{"formula": "sinoite (Si2N2O)", "case": "bismuth dopant on a silicon site, q = 0, S = 1/2, approximately C1 symmetry", "xc": "DD-PBE0 on HSE06 geometries", "net spin on all the Bi atoms [electrons]": 0.22, "net spin on all the N atoms [electrons]": 0.45, "net spin on all the O atoms [electrons]": 0.31, "net spin on all the Si atoms [electrons]": 0.01}